With MS2, we obtain for Ta2WAl [Fm-3m, #225] an energy of formation of 0.00 eV per atom.
Calculations on Cs3KRb2Au3F3 [Cm, #8] with PET-MAD-S 1.6 (machine-learned potential) yield a volume of 31.6 Å³ per atom.
With r²SCAN, we obtain for Ga3P2As [Pmm2, #25] an energy of formation of -0.50 eV per atom.
Calculations on YMgLa2 [Fm-3m, #225] with MACE-MPA-0 (machine-learned potential) yield a lowest optical phonon at the zone centre (negative if imaginary) of 75.62 cm⁻¹.
When unstrained Co2Si (Pnma) is measured, the band gap is 0 eV (metallic, no gap). With HSE, we obtain for Co2Si [Fm-3m] (+1% biaxial strain in the (001) plane) a theoretical band gap of 0.00 eV.
Calculations on Zr2Ti2PbGa [I4mm, #107] with GGA-PBEsol yield a density of states within about 0.2 eV of the Fermi level of 1.143 states/eV per atom, a spin polarisation near the Fermi level of -3.09 %, a shear modulus (Hill average) of 50.11 GPa, a Young's modulus (Hill average) of 130.4 GPa, an elastic constant C11 of 134.2 GPa and an elastic constant C12 of 84.48 GPa.
Calculations on LiMgH3 [R3c, #161] with HSE06+BSE yield a refractive index at 589 nm with excitons of 2.217.
With r²SCAN, we obtain for TiGeO4 [Pmc2_1, #26] a theoretical band gap of 3.16 eV.
With r²SCAN, we obtain for Mg6Se5S [P-62m, #189] a mean electron mass of 0.38 electron masses.
Calculations on La2PdCuGe2 [P-6m2] with HISS yield a volume of 22.7 Å³ per atom.
Calculations on SbScSe2Te [Cm, #8] with rVV10 yield an energy of formation of -0.86 eV per atom.
Calculations on BaSrTiS4 [P21/m] with GGA-PBEsol yield an elastic Debye temperature of 192.7 K.